formula	system	functional	remark	bond length F-Cl [Å]	bond length F-Hf (to the surface) [Å]	height above the adsorbate-free surface's top heavy atom [Å]
a-HfO2 (6.7 F/nm²)	F atom (in ClF; bonded to Cl, and to Hf of the surface) of reacted ClF3 (split into ClF2 (on Hf) and F (on Hf)), 0.84 nm⁻² coverage	r2SCAN+rVV10	one small patch, and a learned potential made the glass; the surface is metastable, as it has a lower form; other products may be lower	1.73	2.54	-1.6